DFT results

crystal; case; theory; remark; result
nitrogen vacancy (V_N) in the vicinity of the Al2O3/GaN(0001) interface; 1.5 Å into the GaN from interface 1, the Ga face, (0001), of GaN against Al2O3, at a site bonded to 4 Ga; TASK; "one site in one model; one charge is only metastable; not converged with the cell's size; the same calculation in HSE06 missed its lab check"; "E(-1/-2) − EV, with EV of GaN 3.80 eV; E(-1/-3) − EV, with EV of GaN 3.80 eV; E(-2/-3) − EV, with EV of GaN 3.79 eV"
near-interface V_N, SiO2 on the polar faces of GaN; 1.3 Å into the GaN from interface 1, the Ga face, (0001), of GaN against SiO2; TASK; "one site in one model; one charge is only metastable; the defect moves or rebonds away from this site; includes a wider rearrangement of the stack; the same calculation in HSE06 missed its lab check"; "E(-1/-2) − EV, with EV of GaN 3.72 eV; E(-1/-3) − EV, with EV of GaN 3.73 eV"
near-interface V_N, Si3N4 on the polar faces of GaN; 1.2 Å into the amorphous Si3N4 from interface 1, the Ga face, (0001), of GaN against Si3N4, at a site bonded to 1 Ga + 2 Si; r2SCAN meta-GGA; "one site in one model; the glass itself may hold the carrier; the same calculation in HSE06 missed its lab check"; "E(+1/0) − EV, with EV of GaN 2.13 eV; E(0/-1) − EV, with EV of GaN 2.31 eV"
an N vacancy near the interface of pseudomorphic Al0.25Ga0.75N on GaN(0001); 1.6 Å into the GaN from interface 1, the Ga face, (0001), of GaN against Al0.25Ga0.75N, at a site bonded to 4 Ga; TASK; "one site in one model; a metastable level in HSE06; the same calculation in HSE06 missed its lab check"; E(+3/+2) − EV, with EV of GaN 0.04 eV